First-principles data

Crystal	Case	Functional	Remark	Equilibrium charge state for EF = E_VBM of a-InGaZnO4 [e]	Defect charge state with the Fermi level at the conduction band edge of amorphous InGaZnO4 [e]
B on Si's site near the interface of amorphous SiO2 on amorphous InGaZnO4 (model 2)	3.0 Å deep in a-SiO2, measured from interface 1	HSE	one site in one model; shallow levels aren't counted; includes a wider rearrangement of the stack	1	-1